| formula | symmetry | system | theory | remark | surface formation energy [J m-2] |
|---|---|---|---|---|---|
| (310) PdMg₁₅S₁₆ surface | Im-3m | - | r2SCAN | - | 0.7 |
| (20-25) Cu₃IrMg₂ surface | R-3m | - | PBEsol | - | 1.7 |
| LaFe(BO3)2 | R-3 | (10-14) surface | r2SCAN+U | - | 0.7 |
| Cu2CdGeTe2Se2 | Fmm2 | (101) surface | r2SCAN | - | 0.4 |
| (20-1) Sn₂Zn₂AsP₃ surface | C2 | - | r2SCAN | may be polar | 0.9 |
| (010) GaTeCl surface | Pnnm | - | r2SCAN+rVV10 | - | 0.1 |
| ZrPt2Cu | Pmmn | (100) surface | r2SCAN | - | 1.7 |
| (01-12) CuCeAsH surface | P-3m1 | - | r2SCAN | - | 0.9 |
| (010) ordered Mg₀.₂₅Cd₀.₇₅S surface | Pmn2₁ | - | r2SCAN | - | 0.5 |
| (102) RuNi₃Ge₂ surface | Pmc2₁ | spin polarization neglected | r2SCAN | - | 1.7 |
| (201) TiZnK₂O₄ surface | Pca2₁ | - | r2SCAN | - | 0.7 |
| (111) Sn₂Be₂AsP₃ surface | C2 | - | r2SCAN+rVV10 | may be polar | 1.1 |